| crystal | system | functional | remark | result |
|---|---|---|---|---|
| Si-O bond-breaking reaction of water with the borosilicate glass model Si(OH)3-OB(OH)2 in aqueous solution (aided by NH3) | 3 further explicit waters, etchant at 1 mol/L, associative path | LC-ωPBE-D3(BJ)/SMD//B3LYP-D4 | this method missed its lab check | Δ‡G at 25 °C (greatest increase from the reactants or any preceding local minimum) 53.5 kJ/mol; per-bond log10 TST rate (rate in s⁻¹) for 1 M etchant at T = 25 °C 3.4 |
| oxidation of the Ge-H bond of GeH3-H by H2O2 in aqueous NH3 | 3 further explicit waters, etchant at 1 mol/L, its parts already together, one-step oxidation | PBE0-D3(BJ)/SMD//B3LYP-D4 | this method missed its lab check; B3LYP-D4 and ωB97M-V disagree, so the saddle may be misplaced; ωB97M-V's barriers for Ge and SiGe are far above those from measured etch rates | Δ‡G at 25 °C (greatest increase from the reactants or any preceding local minimum) 134.3 kJ/mol; log10 of the pseudo-first-order Eyring rate constant per bond in s⁻¹ at 25 °C and 1 mol/L preassociated etchant -10.7 |
| the aqueous cleavage of the Zr-O bond of Zr(OH)3-OZr(OH)3 (a cluster model of ZrO2) by HF | 6 further explicit waters, etchant at 1 mol/L, a second alternative to the lowest path found, a path on which the metal first binds the new group | ωB97M-V/C-PCM//B3LYP-D4 | this method missed its lab check; the metal has fewer neighbors than in many solids, so may react far more easily than its film; the metal may hold too few waters; ωB97M-V's barriers on metals are below measured ones; forms with a further bridge, which can be much lower, were left out | Δ‡G at 25 °C (greatest increase from the reactants or any preceding local minimum) 77.9 kJ/mol |
| the aqueous cleavage of the Si-Ge bond of SiH2-Ge on an edge of a ten-atom cage cut from silicon and capped with H, as on a (100) face, with Si elsewhere (a cluster model of SiGe) by F⁻ | 3 further explicit waters, etchant at 1 mol/L, associative path | LC-ωPBE-D3(BJ)/SMD//B3LYP-D4 | this method missed its lab check; ωB97M-V's barriers for Ge and SiGe are far above those from measured etch rates | Δ‡G at 25 °C (greatest increase from the reactants or any preceding local minimum) 107.7 kJ/mol; per-bond log10 TST rate (rate in s⁻¹) for 1 M etchant at T = 25 °C -6.1 |
| the aqueous cleavage of the Si-Si bond of SiH2F-SiH3 (a cluster model of silicon) by HF with H3O⁺ | 3 further explicit waters, etchant at 1 mol/L, its parts already together, an alternative to the lowest path found, direct path with no adduct | DLPNO-CCSD(T)/CBS//B3LYP-D4 plus ωB97M-V/SMD solvation | this method missed its lab check | Δ‡G at 25 °C (greatest increase from the reactants or any preceding local minimum) 126.2 kJ/mol |
| the aqueous cleavage of the Si-B bond of SiH2(OH)-BH3⁻ (a cluster model of boron-doped silicon) by NH2O⁻ | 3 further explicit waters, etchant at 1 mol/L, direct path with no adduct | ωB97M-V/C-PCM//B3LYP-D4 | this method missed its lab check; continuum solvation is poor at so high a charge | Δ‡G at 25 °C (greatest increase from the reactants or any preceding local minimum) 131.2 kJ/mol; per-bond log10 TST rate (rate in s⁻¹) for 1 M etchant at T = 25 °C -10.2 |
| the aqueous cleavage of the Zr-N bond of ZrF3-NHZr(OH)3 (a cluster model of the oxidised surface of a nitride of Zr) by water | 3 further explicit waters, in pure water, hydrolysis | r²SCAN-D4/SMD//B3LYP-D4 | this method missed its lab check; the metal has fewer neighbors than in many solids, so may react far more easily than its film; the metal may hold too few waters; ωB97M-V's barriers on metals are below measured ones; forms with a further bridge, which can be much lower, were left out | Δ‡G at 25 °C (greatest increase from the reactants or any preceding local minimum) 54.1 kJ/mol; log10 of the reaction rate per bond in 1/s from the Eyring equation for pure water at 25 °C 3.3 |
| the aqueous cleavage of the Si-O bond of SiF3-OSi(OH)3 (a cluster model of SiO2) by OH⁻ | 2 further explicit waters, etchant at 1 mol/L, associative path | ωB97M-V/C-PCM//B3LYP-D4 | this method missed its lab check | Δ‡G at 25 °C (greatest increase from the reactants or any preceding local minimum) 76.0 kJ/mol; per-bond log10 TST rate (rate in s⁻¹) for 1 M etchant at T = 25 °C -0.5 |
| H3PO4-mediated scission of the B–N bond in B(NH2)(OH)–NHB(NH2)2 in water (boron nitride cluster model) | 3 further explicit waters, etchant at 1 mol/L, an alternative to the lowest path found, associative path | ωB97M-V/SMD//B3LYP-D4 | this method missed its lab check | Δ‡G at 25 °C (greatest increase from the reactants or any preceding local minimum) 48.6 kJ/mol |
| the aqueous cleavage of the Si-Si bond of Si(SiH3)2F-SiH3 (a cluster model of silicon) by water (helped by NH3) | 3 further explicit waters, etchant at 1 mol/L, an alternative to the lowest path found, associative path | ωB97M-V/SMD//B3LYP-D4 | this method missed its lab check | Δ‡G at 25 °C (greatest increase from the reactants or any preceding local minimum) 56.5 kJ/mol |
| Si-N bond breaking by aqueous NH4⁺/HF2⁻ etchant in the Si nitride model cluster Si(NHSiH3)(NH2)2-NH2 | 3 further explicit waters, etchant at 1 mol/L, its parts already together, associative path | ωB97M-V/C-PCM//B3LYP-D4 | this method missed its lab check; ωB97M-V's Si-N barriers are far below those from measured etch rates | Δ‡G at 25 °C (greatest increase from the reactants or any preceding local minimum) 39.0 kJ/mol; log10 of the pseudo-first-order Eyring rate constant per bond in s⁻¹ at 25 °C and 1 mol/L preassociated etchant 6.0 |
| H3PO4-mediated W–O bond scission in the WO3 model cluster WO2(OH)-OWO2OH in water | no further explicit waters, etchant at 1 mol/L, an alternative to the lowest path found, a path on which the metal first binds the new group | r²SCAN-D4/SMD//B3LYP-D4 | this method missed its lab check; the metal has fewer neighbors than in many solids, so may react far more easily than its film; the metal may hold too few waters; ωB97M-V's barriers on metals are below measured ones; forms with a further bridge, which can be much lower, were left out | Δ‡G at 25 °C (greatest increase from the reactants or any preceding local minimum) 33.0 kJ/mol |